First-principles data

Crystal, Space group, System, Method, Remark, Result
tetragonal Ba₄Sr₅Ir, I4/mmm, -, OFR2, -, "near-Fermi-level density of states (DOS, window half-width ≈ 0.4 eV) 1.162 states/eV per atom"
cubic Ta₃Al₂C (001) surface, P4₁32, 7.0 Å slab, LDA, doubtful: it includes the strain energy of another functional's geometry, specific surface energy 3.3 J m⁻²
Y6As2Sb3Bi, P-1, "neutral Bi-on-Sb antisite (site 1 of 2), 36-atom cell, from the pure elements", SevenNet-l3i5 (machine-learned potential), -, E_f 0.6 eV
monoclinic Sn₂Ge₃SiC₂, Pm, -, HSE, -, "near-Fermi-level density of states (DOS, window half-width ≈ 0.4 eV) 0.138 states/eV per atom"
orthorhombic Au₂Ag₆Sb (010) surface, Immm, 13.0 Å slab, r²SCAN, -, specific surface energy 0.9 J m⁻²
monoclinic Pd₂Au₇CuSn₆, Pm, -, vdW-DF3-opt2, doubtful: it includes the strain energy of another functional's geometry, formation energy -0.2 eV/atom
Au5Cu4Ga2, C2/m, "(100) surface, 4.3 Å film", HSE, -, vacuum work function 4.6 eV
trigonal CaLa₂Te₃ (101̄0) surface, P3̄m1, 15.5 Å slab, HSE, -, vacuum work function 3.2 eV
AuCu2, P63/mmc, -, BEEF-vdW, -, "near-Fermi-level density of states (DOS, window half-width ≈ 0.4 eV) 0.304 states/eV per atom"
LaIrCoSi2, I-4m2, "neutral Co vacancy, 25-atom cell, from the pure elements", SevenNet-0 (machine-learned potential), -, E_f 0.9 eV
hexagonal CrNi₇, P6̄m2, "Pd atom occupying a Ni lattice site (site 3 of 3), site fraction 1/21", HISS, "doubtful: the cells may be in different spin or electronic states, so their differences needn't come from the stated change", total spin magnetic moment of the cell 29.47 μB
Ca2Pt3PdAl4, P-4m2, "neutral Pt vacancy (5-fold site), 30-atom cell", r²SCAN, -, "near-Fermi-level density of states (DOS, window half-width ≈ 0.4 eV) 0.461 states/eV per atom"
cubic FeRh₂In (110) surface, Fm3̄m, 4.4 Å slab, r²SCAN+rVV10, -, vacuum work function 4.6 eV
orthorhombic Mg₈SbAs₃N₂, Amm2, -, vdW-DF3-opt2, doubtful: it includes the strain energy of another functional's geometry, mixing energy relative to Mg₄Sb₂N and Mg₄As₂N in the I4/mmm structure 11.14 meV per atom
orthorhombic Lu₂ScHfN₄, Cmmm, -, r²SCAN, -, "near-Fermi-level density of states (DOS, window half-width ≈ 0.4 eV) 0.150 states/eV per atom; mixing energy relative to Sc₃HfN₄ and Lu₃HfN₄ in the Cmmm structure 29.21 meV per atom"
tetragonal TaRuCu₂ (100) surface, I4/mmm, 7.3 Å slab, GGA-PBEsol, -, "near-Fermi-level density of states (DOS, window half-width ≈ 0.2 eV) 0.595 states/eV per atom"
rhombohedral BaSrPtGe, R3m, "Al atom occupying a Ge lattice site, site fraction 1/7", r²SCAN, "doubtful: the k-mesh, or the interpolation on it, may be too coarse", lattice constant a 4.439 Å; c lattice constant 25.62 Å; mean dopant–neighbour distance over the 3 closest atoms 2.488 Å; per-atom volume change ΔV/V_0 -0.536 %
Y3Pt2AuZn3, P31m, "Ni substituting for Pt, 1 in 6", AM05, doubtful: it includes the strain energy of another functional's geometry, energy of substitution 1.6 eV
tetragonal BaMgPF (100) surface, P4/nmm, 8.6 Å slab, HISS+SOC, doubtful: it includes the strain energy of another functional's geometry, specific surface energy 0.8 J m⁻²
monoclinic Sc₆Co₃AsP₂, C2, -, GGA-PBEsol, -, longitudinal wave velocity of the polycrystalline aggregate 6.275 km s⁻¹; v_t (polycrystal) 3.488 km s⁻¹; Debye temperature (elastic) 456.4 K
monoclinic Ta₂CoSi₂, C2/m, -, GGA-PBEsol, -, "near-Fermi-level density of states (DOS, window half-width ≈ 0.4 eV) 0.517 states/eV per atom"
monoclinic Ge₄SeTe₂S, Cm, -, GGA-PBEsol, doubtful, absorption edge at α = 10 μm⁻¹ 0.730 eV; refractive index n (λ = 589 nm) 3.730
TaNb5Ir2, P-4m2, "neutral Nb-on-Ir antisite, 32-atom cell", r²SCAN, -, mean radial displacement of the defect's first coordination shell (positive outward) 0.021 Å; maximum displacement of a host atom from its unrelaxed position 0.027 Å
Ga4BP5, I-4m2, "Ge substituting for P (site 2 of 3), 1 in 25", HSE, doubtful: it includes the strain energy of another functional's geometry, energy of substitution 1.7 eV
tetragonal ZrPd₅Zn₄, P4/mmm, -, GGA-PBEsol, -, lowest q = 0 optical phonon frequency ν_opt (minus sign if imaginary) 58.53 cm-1
tetragonal ScZr₉In₂, P4/mmm, -, r²SCAN+rVV10, -, "near-Fermi-level density of states (DOS, window half-width ≈ 0.4 eV) 1.035 states/eV per atom"
hexagonal Zr₅CoSb₃, P6₃/mcm, "Ti atom occupying a Zr lattice site (17-fold site), site fraction 1/20", GGA-PBEsol, -, "near-Fermi-level density of states (DOS, window half-width ≈ 0.4 eV) 0.716 states/eV per atom"
trigonal BaSr (101̄0) surface, P3̄m1, 11.0 Å slab, HSE, -, theoretical energy band gap 0.0 eV
monoclinic Zr₃Ti₂NbNi₉, Cm, -, HSE, -, "near-Fermi-level density of states (DOS, window half-width ≈ 0.4 eV) 0.596 states/eV per atom"
cubic Fr₂WBr₆ (111) surface, Fm3̄m, 18.5 Å slab, BEEF-vdW, -, specific surface energy 0.1 J m⁻²
cubic Ta₃SiGe₄, P4̄3m, -, BEEF-vdW, -, "near-Fermi-level density of states (DOS, window half-width ≈ 0.4 eV) 0.826 states/eV per atom; highest Γ-point phonon frequency of the simulation cell 283.2 cm-1"
monoclinic Zr₂RhNi₆ (001) surface, C2/m, 6.0 Å slab, BEEF-vdW, doubtful: it includes the strain energy of another functional's geometry, specific surface energy 2.2 J m⁻²